compound & symmetry & method & result \\
\hline
Y$_{2}$CoRhAl & Imm2 & r2SCAN & average partial charge on yttrium by Bader partitioning 1.56 e; average partial charge on cobalt by Bader partitioning -1.78 e; average partial charge on rhodium by Bader partitioning -2.28 e; average partial charge on aluminum by Bader partitioning 0.94 e \\
Ca$_{4}$AgIn$_{12}$ & Im$\bar{3}$m & r2SCAN & average partial charge on calcium by Bader partitioning 1.34 e; average partial charge on silver by Bader partitioning -0.57 e; average partial charge on indium by Bader partitioning -0.40 e \\
K$_{4}$LaAc$_{3}$Te$_{8}$ & R$\bar{3}$m & r2SCAN+rVV10 & average partial charge on potassium by Bader partitioning 0.80 e; average partial charge on lanthanum by Bader partitioning 1.78 e; average partial charge on actinium by Bader partitioning 1.92 e; average partial charge on tellurium by Bader partitioning -1.34 e \\
Na$_{2}$BeO$_{2}$ & P2$_{1}$/c & r2SCAN & average partial charge on sodium by Bader partitioning 0.86 e; average partial charge on beryllium by Bader partitioning 1.73 e; average partial charge on oxygen by Bader partitioning -1.72 e \\
Cs$_{3}$AcSb$_{2}$O$_{6}$ & P$\bar{3}$m1 & r2SCAN+rVV10 & average partial charge on cesium by Bader partitioning 0.82 e; average partial charge on actinium by Bader partitioning 2.32 e; average partial charge on antimony by Bader partitioning 1.70 e; average partial charge on oxygen by Bader partitioning -1.36 e \\
Sr$_{2}$InGa$_{4}$Al$_{3}$ & P$\bar{4}$m2 & r2SCAN & average partial charge on strontium by Bader partitioning 1.37 e; average partial charge on indium by Bader partitioning -0.16 e; average partial charge on gallium by Bader partitioning -1.27 e; average partial charge on aluminum by Bader partitioning 0.83 e \\
SrGe$_{2}$O$_{5}$ & Cmce & r2SCAN & average partial charge on strontium by Bader partitioning 1.67 e; average partial charge on germanium by Bader partitioning 2.49 e; average partial charge on oxygen by Bader partitioning -1.33 e \\
TiNi$_{2}$Au & Pmmn & r2SCAN & average partial charge on titanium by Bader partitioning 1.51 e; average partial charge on nickel by Bader partitioning -0.27 e; average partial charge on gold by Bader partitioning -0.98 e \\
Sr$_{2}$NiFeO$_{6}$ & Fm$\bar{3}$m & r2SCAN+U & average partial charge on strontium by Bader partitioning 1.63 e; average partial charge on nickel by Bader partitioning 1.50 e; average partial charge on iron by Bader partitioning 1.97 e; average partial charge on oxygen by Bader partitioning -1.12 e \\
Sc$_{5}$Sb$_{2}$P & Pnma & r2SCAN & average partial charge on scandium by Bader partitioning 1.29 e; average partial charge on antimony by Bader partitioning -2.04 e; average partial charge on phosphorus by Bader partitioning -2.34 e \\
KNa$_{2}$Sb & Fm$\bar{3}$m & r2SCAN+rVV10 & average partial charge on potassium by Bader partitioning 0.69 e; average partial charge on sodium by Bader partitioning 0.78 e; average partial charge on antimony by Bader partitioning -2.25 e \\
C$_{22}$H$_{12}$S$_{4}$ & P$\bar{1}$ & r2SCAN+rVV10 & average partial charge on carbon by Bader partitioning -0.08 e; average partial charge on hydrogen by Bader partitioning 0.06 e; average partial charge on sulfur by Bader partitioning 0.26 e \\